Calculated properties

We ran r2SCAN+rVV10 with PBEsol's Born charges and ε∞ on a (001) superlattice of anatase TiO2 and ZrO2 (3 and 1 cation planes in turn, stress-free, space group C2, the ideal anatase cell's axes a ≤ b, single domain at 0 K and fixed strain) (remark: this method missed its lab check; the cell is polar, so this may be a frozen ferroelectric's response; its symmetry isn't settled) and found that its mean zero-frequency dielectric permittivity ε(0) is 46.7, its cross-plane static dielectric constant κ is 23.8, its static dielectric constant along a is 58.0, its static dielectric constant along b is 58.0 and its static dielectric tensor component ε<sub>cc</sub> is 23.9.